Calculated properties

LAK on r2SCAN geometries gives an O atom (bonded to 1 In and 2 Ga at 1.85 to 2.22 Å) in amorphous multicomponent oxide with In, Ga and Zn cations in a mole ratio of 3:1:2 (pristine, quenched model 1) (remark: such values missed their lab check; a learned potential made the glass) a quadrupole coupling C_Q of ¹⁷O of 5.78 MHz.
DFT (r2SCAN) predicts that an O atom (bonded to 3 Ga; 2.85 Å from the defect) at an O vacancy (charge +2; the missing O was bonded to 2 In and 2 Ga; nearest metals In at 2.1 Å, Ga at 2.4 Å, Ga at 2.5 Å, In at 2.5 Å and Ga at 3.6 Å) in In-Ga-O in the amorphous phase (In:Ga at. ratio 1:2) (remark: such values missed their lab check; a learned potential made the glass) has a quadrupole coupling C_Q of ¹⁷O of 6.04 MHz and a field-gradient asymmetry η of 0.47.
LAK on r2SCAN geometries predicts that an O atom (bonded to 1 In and 3 Zn at 1.99 to 2.38 Å) in In-Zn-O in the amorphous phase (In:Zn at. ratio 1:3) (pristine, quenched model 2) (remark: such values missed their lab check; a learned potential made the glass) has a quadrupole coupling C_Q of ¹⁷O of 1.59 MHz.
LAK on r2SCAN geometries gives an O atom (bonded to 4 In at 2.07 to 2.29 Å) in amorphous multicomponent oxide with In, Ga and Zn cations in a mole ratio of 2:1:1 (pristine, quenched model 5) (remark: such values missed their lab check; a learned potential made the glass; the sign means little, as η is near 1) a quadrupole coupling C_Q of ¹⁷O of -1.55 MHz.
DFT (r2SCAN) predicts that an O atom (bonded to 3 Ga; 2.64 Å from the defect) at interstitial H (charge -1; as H on metal; nearest metals Ga at 1.6 Å, Ga at 2.3 Å, Ga at 2.6 Å, Ga at 2.7 Å and Ga at 3.1 Å) in amorphous Ga2O3 (remark: such values missed their lab check; a learned potential made the glass; usually not the lowest form at this charge; includes a lasting rearrangement of the glass) has a quadrupole coupling C_Q of ¹⁷O of 5.28 MHz and a field-gradient asymmetry η of 0.56.
LAK on r2SCAN geometries gives an O atom (neighbours Ga at 1.88 Å (which has 4 O), Zn at 1.94 Å (4 O), In at 2.09 Å (4 O), Zn at 2.44 Å (5 O); 3.27 Å from the defect) at interstitial H (charge -1; as H on metal; nearest metals In at 1.8 Å, In at 2.0 Å, Ga at 2.7 Å, Zn at 2.7 Å and Zn at 3.0 Å) in am-InGaZnO4 (remark: such values missed their lab check; a learned potential made the glass; usually not the lowest form at this charge; includes a lasting rearrangement of the glass) a quadrupole coupling C_Q of ¹⁷O of 4.56 MHz and a field-gradient asymmetry η of 0.12.
DFT (r2SCAN) predicts that an O atom (bonded to 4 Zn at 1.93 to 2.02 Å) in amorphous Ga-Zn oxide (Ga:Zn = 1:2) (defect-free, quenched sample 1) (remark: such values missed their lab check; a learned potential made the glass) has a quadrupole coupling C_Q of ¹⁷O of -1.83 MHz and a field-gradient asymmetry η of 0.88.
DFT (r2SCAN) predicts that an O atom (bonded to 1 In, 1 Ga and 2 Zn; 2.83 Å from the defect) at an O vacancy (charge 0; the missing O was bonded to 1 In, 2 Ga and 1 Zn; nearest metals Ga at 1.5 Å, In at 1.9 Å, Zn at 2.0 Å, Ga at 2.4 Å and In at 3.2 Å) in amorphous multicomponent oxide with In, Ga and Zn cations in a mole ratio of 2:1:3 (remark: such values missed their lab check; a learned potential made the glass) has a quadrupole coupling C_Q of ¹⁷O of 1.98 MHz and a field-gradient asymmetry η of 0.45.
DFT (r2SCAN) predicts that an O atom (of a hydroxyl; neighbours Zn at 1.96 Å (which has 4 O), Zn at 2.01 Å (4 O), In at 2.36 Å (5 O); H at 0.980 Å; 0.98 Å from the defect) at interstitial H (charge +1; as a hydroxyl; nearest metals Zn at 2.3 Å, Zn at 2.4 Å, Zn at 2.5 Å, Zn at 2.6 Å and In at 2.7 Å) in amorphous multicomponent oxide with In, Ga and Zn cations in a mole ratio of 1:1:4 (remark: such values missed their lab check; a learned potential made the glass) has a quadrupole coupling C_Q of ¹⁷O of -5.17 MHz and a field-gradient asymmetry η of 0.14.
DFT (r2SCAN) predicts that an O atom (bonded to 2 In and 2 Ga; 3.35 Å from the defect) at interstitial H (charge -1; as a hydroxyl; nearest metals Ga at 2.6 Å, In at 2.6 Å, In at 2.6 Å, In at 2.7 Å and In at 3.2 Å) in In-Ga-O in the amorphous phase (In:Ga at. ratio 1:1) (remark: such values missed their lab check; a learned potential made the glass; it may ionize in a larger cell; metals trap two of the electrons, and in HSE06 such forms are almost never as stable as charge +1) has a quadrupole coupling C_Q of ¹⁷O of -2.49 MHz and a field-gradient asymmetry η of 0.43.
LAK on r2SCAN geometries predicts that an O atom (bonded to 2 In and 1 Ga at 1.81 to 2.21 Å) in amorphous In-Ga-Zn oxide (In:Ga:Zn = 2:2:1) (defect-free, quenched sample 6) (remark: such values missed their lab check; a learned potential made the glass) has a quadrupole coupling C_Q of ¹⁷O of 4.55 MHz.
LAK on r2SCAN geometries gives an O atom (bonded to 3 In; 3.59 Å from the defect) at an O vacancy holding one H (charge +1; as H on metal; the missing O was bonded to 1 In, 1 Ga and 1 Zn; nearest metals Ga at 1.6 Å, Zn at 2.0 Å, In at 2.4 Å, Zn at 3.5 Å and Zn at 3.7 Å) in amorphous multicomponent oxide with In, Ga and Zn cations in a mole ratio of 2:1:2 (remark: such values missed their lab check; a learned potential made the glass) a quadrupole coupling C_Q of ¹⁷O of 2.78 MHz.
HSE06 on r2SCAN geometries gives an O atom (bonded to 4 In at 2.12 to 2.37 Å) in amorphous In-Ga-Zn oxide (In:Ga:Zn = 4:2:3) (defect-free, quenched sample 1) (remark: such values missed their lab check; a learned potential made the glass) a quadrupole coupling C_Q of ¹⁷O of -2.01 MHz.
DFT (r2SCAN) predicts that an O atom (bonded to 2 In and 1 Ga at 1.83 to 2.19 Å) in amorphous multicomponent oxide with In, Ga and Zn cations in a mole ratio of 3:1:1 (pristine, quenched model 4) (remark: such values missed their lab check; a learned potential made the glass) has a quadrupole coupling C_Q of ¹⁷O of 5.52 MHz and a field-gradient asymmetry η of 0.69.
r2SCAN with semicore states predicts that an O atom (bonded to 3 In and 1 Zn at 2.10 to 2.35 Å) in In-Zn-O in the amorphous phase (In:Zn at. ratio 1:5) (pristine, quenched model 1) (remark: such values missed their lab check; a learned potential made the glass) has a quadrupole coupling C_Q of ¹⁷O of 2.56 MHz.
DFT (r2SCAN) gives an O atom (bonded to 3 In; to 3 In and 1 Zn without the defect; 3.31 Å from the defect) at interstitial H (charge -1; as H on metal; nearest metals In at 1.8 Å, In at 2.0 Å, Ga at 3.2 Å, In at 3.3 Å and Zn at 3.5 Å) in amorphous multicomponent oxide with In, Ga and Zn cations in a mole ratio of 10:1:1 (remark: such values missed their lab check; a learned potential made the glass; usually not the lowest form at this charge) a quadrupole coupling C_Q of ¹⁷O of 2.25 MHz and a field-gradient asymmetry η of 0.65.
HSE06 on r2SCAN geometries gives an O atom (bonded to 2 Ga and 1 Zn; 3.77 Å from the defect) at an O vacancy holding two H (charge +2; as one H on metal and a hydroxyl; the missing O was bonded to 3 Ga; nearest metals Ga at 1.8 Å, Ga at 1.9 Å, Ga at 2.2 Å, Ga at 3.4 Å and Ga at 3.7 Å) in amorphous Ga-Zn oxide (Ga:Zn = 5:1) (remark: such values missed their lab check; a learned potential made the glass) a quadrupole coupling C_Q of ¹⁷O of 5.91 MHz.
LAK on r2SCAN geometries predicts that an O atom (bonded to 2 Ga and 2 Zn; 2.46 Å from the defect) at an O vacancy holding one H (charge -1; as H on metal; the missing O was bonded to 3 Ga; nearest metals Ga at 1.8 Å, Ga at 2.0 Å, Ga at 2.3 Å, In at 2.8 Å and Ga at 2.9 Å) in amorphous In-Ga-Zn oxide (In:Ga:Zn = 1:4:1) (remark: such values missed their lab check; a learned potential made the glass; metals trap two of the electrons, and in HSE06 such forms are almost never as stable as charge +1; includes a lasting rearrangement of the glass) has a quadrupole coupling C_Q of ¹⁷O of 3.04 MHz.
DFT (r2SCAN) gives an O atom (neighbours In at 2.13 Å (which has 5 O), In at 2.22 Å (5 O), In at 2.25 Å (5 O), In at 2.31 Å (6 O); 2.76 Å from the defect) at an O vacancy (charge +2; the missing O was bonded to 3 In; nearest metals In at 2.2 Å, In at 2.2 Å, In at 2.8 Å, In at 3.3 Å and In at 3.6 Å) in In-Zn-O in the amorphous phase (In:Zn at. ratio 2:1) (remark: such values missed their lab check; a learned potential made the glass; includes a lasting rearrangement of the glass) a quadrupole coupling C_Q of ¹⁷O of 2.77 MHz and a field-gradient asymmetry η of 0.77.
HSE06 on r2SCAN geometries gives an O atom (bonded to 3 In and 1 Zn; to 2 In and 1 Zn without the defect; 3.49 Å from the defect) at interstitial H (charge +1; as a hydroxyl; nearest metals In at 2.6 Å, In at 2.6 Å, In at 2.7 Å, In at 2.8 Å and In at 2.8 Å) in In-Zn-O in the amorphous phase (In:Zn at. ratio 1:1) (remark: such values missed their lab check; a learned potential made the glass; includes a lasting rearrangement of the glass) a quadrupole coupling C_Q of ¹⁷O of 2.80 MHz.
HSE06 on r2SCAN geometries predicts that an O atom (bonded to 3 In and 1 Zn at 2.01 to 2.27 Å) in amorphous multicomponent oxide with In, Ga and Zn cations in a mole ratio of 4:1:1 (pristine, quenched model 3) (remark: such values missed their lab check; a learned potential made the glass) has a quadrupole coupling C_Q of ¹⁷O of 3.00 MHz.
LAK on r2SCAN geometries predicts that an O atom (bonded to 1 Ga and 3 Zn at 1.91 to 2.03 Å) in amorphous multicomponent oxide with In, Ga and Zn cations in a mole ratio of 1:1:2 (pristine, quenched model 1) (remark: such values missed their lab check; a learned potential made the glass; the sign means little, as η is near 1) has a quadrupole coupling C_Q of ¹⁷O of 3.56 MHz.
DFT (r2SCAN) predicts that an O atom (bonded to 1 In, 1 Ga and 2 Zn; 3.98 Å from the defect) at an O vacancy holding one H (charge +1; as H on metal; the missing O was bonded to 1 In and 2 Ga; nearest metals Ga at 1.9 Å, Ga at 1.9 Å, In at 2.7 Å, Zn at 3.4 Å and In at 3.5 Å) in amorphous multicomponent oxide with In, Ga and Zn cations in a mole ratio of 1:3:2 (remark: such values missed their lab check; a learned potential made the glass) has a quadrupole coupling C_Q of ¹⁷O of -1.33 MHz and a field-gradient asymmetry η of 0.57.
DFT (r2SCAN) predicts that an O atom (bonded to 2 Ga and 1 Zn; 2.68 Å from the defect) at an O vacancy (charge 0; the missing O was bonded to 1 In and 2 Ga; nearest metals Ga at 1.4 Å, In at 1.7 Å, Ga at 2.9 Å, Zn at 3.3 Å and Ga at 3.4 Å) in amorphous In-Ga-Zn oxide (In:Ga:Zn = 1:2:1) (remark: such values missed their lab check; a learned potential made the glass) has a quadrupole coupling C_Q of ¹⁷O of 4.54 MHz and a field-gradient asymmetry η of 0.87.
HSE06 on r2SCAN geometries gives an O atom (bonded to 1 Ga and 2 Zn; to 1 Ga and 3 Zn without the defect; 2.89 Å from the defect) at interstitial H (charge -1; as a hydroxyl; nearest metals Zn at 2.3 Å, Zn at 2.4 Å, Ga at 2.4 Å, Zn at 2.7 Å and Zn at 2.9 Å) in amorphous multicomponent oxide with In, Ga and Zn cations in a mole ratio of 1:3:6 (remark: such values missed their lab check; a learned potential made the glass; metals trap two of the electrons, and in HSE06 such forms are almost never as stable as charge +1; the sign means little, as η is near 1) a quadrupole coupling C_Q of ¹⁷O of -3.39 MHz.
HSE06 on r2SCAN geometries gives an O atom (bonded to 3 Ga at 1.85 to 1.87 Å) in In-Ga-O in the amorphous phase (In:Ga at. ratio 1:5) (pristine, quenched model 2) (remark: such values missed their lab check; a learned potential made the glass) a quadrupole coupling C_Q of ¹⁷O of 5.13 MHz.
DFT (r2SCAN) gives an O atom (bonded to 4 In; 3.57 Å from the defect) at interstitial H (charge -1; as H on metal; nearest metals In at 1.8 Å, In at 2.0 Å, In at 2.5 Å, In at 3.3 Å and In at 3.7 Å) in am-In2O3 (remark: such values missed their lab check; a learned potential made the glass; usually not the lowest form at this charge) a quadrupole coupling C_Q of ¹⁷O of -3.14 MHz and a field-gradient asymmetry η of 0.85.
r2SCAN with semicore states gives an O atom (bonded to 3 In and 1 Ga at 1.89 to 2.33 Å) in In-Ga-O in the amorphous phase (In:Ga at. ratio 3:1) (pristine, quenched model 3) (remark: such values missed their lab check; a learned potential made the glass) a quadrupole coupling C_Q of ¹⁷O of 2.17 MHz.